Simulation summary

Within rev-vdW-DF2, Al(CH3)2 adsorbed on Al-terminated θ-CuAl2(001) precovered with 2.2 acac per nm² (1.83 nm² cell, acac: acetylacetonate) (remark: this method missed its lab check on clean surfaces; the surface itself rearranges; the layer has a lower arrangement that the search missed) is found to have a reaction energy of formation from solid aluminum, gaseous CH4 and gaseous H2 of 0.71 eV.
the reaction Si2* → 2 Si* on Ru(0001) was studied in RPBE//rev-vdW-DF2 (remark: an adsorbate's atoms are at most weakly bonded to each other), where its activation energy (Ea) relative to the adsorbed reactant state equals 0.29 eV.
Within r²SCAN+rVV10, monoclinic HfO2 (P21/c) alloyed with Ti at 6.25% of the metal sites (clamped to the polar phase's (111) plane at -2% biaxial strain, in its own lowest orientation, one quasi-random Hf30Ti2O64 cell) (remark: the monoclinic phase is strongly distorted) is found to have an average Bader charge of Ti of 2.36 e, an average Bader charge of Hf of 2.72 e and an average Bader charge of O of -1.35 e.
A carbon–carbon defect pair (C_O–C_O) in monoclinic zirconia (in its lowest form at each charge) was studied in HSE06 hybrid DFT (remark: the supercell may bias an open shell's anisotropy; not checked against measurements), where its minimum eigenvalue of the elastic dipole tensor P(q = +1), electron chemical potential at the VBM (positive for a defect that expands the host) equals -1.2 eV, its intermediate principal double-force moment of the defect (elastic dipole, positive = expansive), charge +1, Fermi level at the top of the valence band equals 2.4 eV and its P_max(q = +1, EF = E_VBM), largest eigenvalue of the elastic dipole tensor (positive = expansion) equals 7.9 eV.
polar orthorhombic (Pca21) Hf0.5Zr0.5O2 with Lu on 12.5% of the cation sites and Ta on 12.5% of the cation sites (stress-free, one quasi-random Hf12Zr12Lu4Ta4O64 cell, single domain, axis 1 the long one and 3 along the polarization as counted from fluorite) was studied in DFT-LDA (remark: not checked against measurements), where its d33 equals -3.0 pm/V, its d31 equals -1.7 pm/V, its d32 equals -2.0 pm/V, its d15 equals -2.0 pm/V, its d24 equals 8.4 pm/V and its d33,f (clamped film, along c) equals -4.26 pm/V.
the gas-phase reaction HfCl4 + cyclo[NHSiH2NHSiH2] → Hf(cyclo[NSiH2NHSiH2])Cl3 + HCl (second reactant: a molecular model of a silazane ring of two Si; surface modeled: silicon nitride) was studied in PBE0-D3(BJ)//ωB97X-D3(BJ) (remark: not checked against measurements; a structure keeps a stray imaginary mode), where its enthalpy change from reactants to products at 298 K equals 45.2 kJ/mol.
A full inhibitor layer of aniline (bound by aniline → C6H6N* + H*, opening a bond of the surface) on H-covered Si0.5Ge0.5(100)-(2×1) in which both atoms of every dimer carry one H each (1.22 nm² cell, 3.3 molecules per nm²) was studied in optB88-vdW//r²SCAN+rVV10 (remark: r2SCAN+rVV10 missed its lab check on layers' densities and losses; this layer may not form), where its average reaction energy per molecule equals -0.64 eV and its adsorption reaction energy of the weakest-bound molecule in the layer (negative = exothermic) equals -0.54 eV.
Within rev-vdW-DF2, dissociation of adsorbed HCl into Cl* and H* on Mo(110) at a Cl precoverage of 8.0 nm⁻² (1.12 nm² cell) (remark: not checked against measurements; the layer rearranges into a higher form than its reference, and a lower one may exist) is found to have a reaction energy relative to isolated adsorbed species, without coadsorbate interactions of -1.38 eV.
the isolated neutral Ti–Au diatomic system (lowest electronic state found, spin-unrestricted) was studied in scalar-relativistic r²SCAN, where its mean-square total spin ⟨S²⟩ at a distance of 0.3 Å equals 3.76, its mean-square total spin ⟨S²⟩ at a distance of 0.35 Å equals 3.76, its mean-square total spin ⟨S²⟩ at a distance of 0.4 Å equals 0.76, its mean-square total spin ⟨S²⟩ at a distance of 0.45 Å equals 0.75, its mean-square total spin ⟨S²⟩ at a distance of 0.5 Å equals 3.76 and its mean-square total spin ⟨S²⟩ at a distance of 0.6 Å equals 8.75.
the gas-phase protolysis CoCp(CO)2 + HCOOH → Co(HCOO)(CO)2 + CpH was studied in PBE0-D3(BJ)//ωB97X-D3(BJ) (remark: the same calculation in ωB97M-V missed its lab check on transition metals' reaction enthalpies), where its enthalpy change from reactants to products at 298 K equals 64.4 kJ/mol.
The ligand transfer F* + Hhfac → hfac* + HF, which hands hfac to a top Hf atom (originally bonded to 6 F) on amorphous form of HfF4 (1.39 nm² cell) was studied in rev-vdW-DF2//r²SCAN+rVV10 (remark: r2SCAN+rVV10 missed its lab check on barriers; a lower path may exist; one site of one small amorphous model; the saddle may be that of another motion), where its E(TS) − E(adsorbed state) equals 1.47 eV, its ETS − E_separated reactants equals 0.35 eV and its reverse activation energy from the adsorbed products equals 0.02 eV.
Within HSE06 hybrid DFT, W on Ge's site in α-quartz GeO2 (P3121) (remark: spin-orbit coupling matters here, and is left out; less sure for a partly filled d or f shell; the host's gap may be too narrow) is found to have a transition level ε(2+/+) measured from the VBM of 3.36 eV, a transition level ε(2+/+) measured down from the CBM of 2.49 eV, a transition level ε(+/0) measured from the VBM of 4.89 eV and a transition level ε(+/0) measured down from the CBM of 0.96 eV.
Within HSE06 (relaxed in HSE06), oxygen interstitial (O_i) in amorphous Ga-Zn oxide with Ga:Zn = 2:1 (at a site where it rests at charge 0 as a peroxide ion, with O bonded to Ga at 1.92 Å, Zn at 1.96 Å, and O bonded to Ga at 1.87 Å) (remark: a learned potential made the glass; not checked against measurements, and a related check on crystals missed; the RPA puts such levels lower in energy; one site in one model) is found to have a transition level ε(0/2−) measured down from the CBM of 1.86 eV.
Within DD-PBE0 on HSE06 geometries, a hydrogen–nitrogen defect pair (H_i–N_O) in alpha-quartz silica (P3_221) (charge -1, spin 1/2, about C1 symmetry, nucleus: O with 2 Si at 1.59 to 1.66 Å, 2.58 Å from the atom with the most spin) (remark: this charge is never the stable one) is found to have an isotropic ¹⁷O HFCC of -144 MHz, an anisotropic ¹⁷O hyperfine coupling constant b (A∥ = a + 2b) of -5.89 MHz, a CQ(¹⁷O) of -5.63 MHz and a net unpaired spin inside the atomic Voronoi polyhedron of 0.057 electrons.
Within scalar-relativistic r²SCAN, the isolated neutral Ru–Ba diatomic system (lowest electronic state found, classical scattering by the repulsive part of the potential, by centre-of-mass energy) (remark: not checked against measurements) is found to have a momentum transfer cross-section σmt at a collision energy of 100 eV of 5.13 Å², a momentum transfer cross-section σmt at a collision energy of 300 eV of 3.47 Å², a momentum transfer cross-section σmt at a collision energy of 1000 eV of 1.98 Å² and a momentum transfer cross-section σmt at a collision energy of 3000 eV of 1.08 Å².
Within r²SCAN + SOC + a Boltzmann size-effect model, orthorhombic LaPt (Cmcm) (averaged over orientations, single crystal with fully diffuse surfaces) (remark: not checked against measurements; its bulk resistivity comes from a calculation that missed its lab check) is found to have a 295 K resistivity of a square nanowire, 5 nm × 5 nm cross-section of 52.3 μΩ cm, a 295 K resistivity of a square nanowire, 10 nm × 10 nm cross-section of 37.4 μΩ cm, a 295 K resistivity of a square nanowire, 20 nm × 20 nm cross-section of 30.1 μΩ cm and a 295 K resistivity of a square nanowire, 50 nm × 50 nm cross-section of 26.0 μΩ cm.
Within rev-vdW-DF2, the H2O* + I* → HI* + OH* step on the (111) surface of Ir is found to have an oxygen-hydrogen distance in the activated complex (bond being broken) of 2.17 angstrom, a d(H–I) at the transition state for the incipient bond of 1.67 angstrom, a magnitude of the imaginary frequency at the transition state in the rigid-slab approximation of 161 cm^-1, a net charge on the adsorbate at the saddle point (Bader partitioning) of -0.16 e and a zero-point energy correction to the forward activation energy of -0.14 eV.
Within B3LYP-D4/C-PCM, the fourth transition state in the aqueous cleavage of the Si-O bond of SiF3-OSi(CH3)3 (a cluster model of a silylated oxide or low-k film) by acid hydrolysis with H3O⁺ (3 further explicit waters, etchant at 1 mol/L, associative path; at this point: Si-O breaks) (remark: the vibrations don't confirm a saddle) is found to have a Si–O distance to the leaving group of 2.466 angstrom and a magnitude of the imaginary frequency ν‡ of 23 cm^-1.
lone Ta atom on a substrate-free pristine 1T-PtSe2 single layer was studied in rev-vdW-DF2 on r²SCAN+rVV10 geometries (remark: the same calculation in r2SCAN+rVV10 missed its lab check; may not be converged), where its binding energy at the global-minimum site with respect to the free atom, positive if bound equals 7.39 eV and its transition-state energy for penetration relative to the free atom equals -6.28 eV.
gaseous GeClI3 (name: chlorotriiodogermane) was studied in CCSD(T)//ωB97X-D3(BJ) (remark: not checked against measurements), where its adiabatic ionisation energy equals 9.35 eV and its adiabatic electron affinity Eea equals 2.48 eV.
Within B2GP-PLYP-D3(BJ)//ωB97X-D3(BJ), the gas-phase dissociative ionization e⁻ + ZnEt(NH2) → ZnEt + NH2⁺ + 2 e⁻ (remark: not checked against measurements) is found to have a thermodynamic threshold energy at 0 K of 14.61 eV.
An In atom (with a share of the trapped electrons; neighbours O at 2.11, 2.15, 2.16 and 2.16 Å; nearest metal In at 3.05 Å; 1.97 Å from the defect) at an O vacancy (charge 0; the missing O was bonded to 4 In; nearest metals In at 2.0 Å, In at 2.0 Å, In at 2.5 Å, In at 3.0 Å and Zn at 3.4 Å) in amorphous multicomponent oxide with In, Ga and Zn cations in a mole ratio of 10:1:1 was studied in r2SCAN meta-GGA (remark: a learned potential made the glass; it may ionize in a larger cell), where its change in s-orbital occupation in the atomic sphere relative to the same atom in the defect-free structure equals 0.06.
Within transition-state theory on r²SCAN+rVV10, the reaction RuO4 → RuO3* + O* at a full inhibitor layer of benzenethiol (bound by PhSH → C6H5S* + ½ H2; 2.8 per nm²), less one molecule per cell, on clean (100) surface of TiN (1.78 nm² cell, gas at 10 Pa) (remark: not checked against measurements; from a constrained structure, not a true saddle; other bonds change too; the inhibitors move aside, over an unknown barrier; with estimated vibrations) is found to have a base-10 logarithm of the reverse rate coefficient in s⁻¹ at 250 °C of 8.1.
thermal ALD of CoAl on Al/Co-terminated CoAl(110) from Co(iPr-amd)2, then Al(CH3CH(CH2)CH3)3 (doses: 10 Pa for 2 s then 100 Pa for 10 s, with 5 s purges, iPr-amd: N,N'-diisopropylacetamidinate) was studied in a mean-field microkinetic model on rev-vdW-DF2 (worse than guessing on published processes) (remark: this model missed its lab check; the precursor already loosens a ligand as it lands; the model has no sink for the precursor's carbon, so any that stays limits growth; no growth of CoAl, with solid C favoured; that may be false, as this functional puts deposition too far uphill; not yet steady), where its net Al growth per cycle at 200 °C equals 0.043 atoms/nm² and its net Co growth per cycle at 200 °C equals 0.00 atoms/nm².